Q: What does TASK give for a Si dangling bond (backed by three Si, a centre of the Pb family) near the interface of Si2N2O on Si(001) (0.9 Å into the Si from interface 1) (remark: one site in one model; one charge is only metastable; the same calculation in HSE06 failed its lab check)?
A: The +1/0 CTL with respect to the VBM of Si is -0.10 eV.

Task: estimate the HISS result for an O vacancy near the interface of HfO2/SiO2 on Si(110) (1.0 Å into the amorphous SiO2 from interface 2, the first interface of SiO2 with HfO2, at a site bonded to 2 Hf + 1 Si) (remark: one site in one model; includes a wider rearrangement of the stack; the same calculation in HSE06 missed its lab check).
Answer: +2/0 CTL with respect to the VBM of Si 0.15 eV

Task: estimate the HISS result for a Si vacancy defect near the (001) Si/Si3N4 interface (Si side of interface 1, d = 3.8 Å) (remark: one site in one model; a metastable level in HSE06; the defect moves or rebonds away from this site; includes a wider rearrangement of the stack; the same calculation in HSE06 missed its lab check).
Answer: +1/0 CTL with respect to the VBM of Si 0.22 eV

Q: What does HISS give for an O vacancy near the interface of SiO2 on Si(001) (model 3) (5.6 Å into the amorphous SiO2 from interface 1, at a site bonded to 2 Si) (remark: one site in one model; a metastable level in HSE06; not converged with the cell's size; the same calculation in HSE06 missed its lab check)?
A: The +2/+1 CTL with respect to the VBM of Si is 0.22 eV.

Task: estimate the HISS result for interstitial H near the Si4O5N2/Si(001) interface (interface 2, 0.9 Å deep in Si, 1 bonded N neighbours when charged +1, 1 bonded Si when charged -1) (remark: one site in one model; one charge is only metastable; the same calculation in HSE06 missed its lab check).
Answer: +1/0 CTL with respect to the VBM of Si 1.52 eV

Q: What does TASK give for interstitial H near the HfO2/Si(001) interface (interface 1 (upper (001) face of Si, against HfO2), 3.7 Å deep in Si, 2 bonded Si neighbours when charged +1, 1 when charged -1) (remark: one site in one model; a metastable level in HSE06; the same calculation in HSE06 missed its lab check)?
A: The +1/0 CTL with respect to the VBM of Si is 0.64 eV.

Q: What does HSE06 give for an O vacancy near the interface of Hf0.5Zr0.5O2/SiO2 on Si(001) (0.1 Å into the amorphous Hf0.5Zr0.5O2 from interface 3, the second interface of SiO2 with Hf0.5Zr0.5O2, at a site bonded to 1 Si + 1 Zr) (remark: one site in one model; one charge is only metastable; a lower structure may be missing; this method missed its lab check)?
A: The +2/0 CTL with respect to the VBM of Si is -0.18 eV, the (+2/0) charge transition level below the CBM of Si is 1.31 eV, the (+2/0) charge transition level above the a-Hf0.5Zr0.5O2 VBM is 3.10 eV, the separation between the amorphous Hf0.5Zr0.5O2 conduction-band edge and the +2/0 trap level, EC − Et is 2.21 eV, the (+2/0) charge transition level above the a-SiO2 VBM is 3.67 eV and the separation between the amorphous SiO2 conduction-band edge and the +2/0 trap level, EC − Et is 3.80 eV.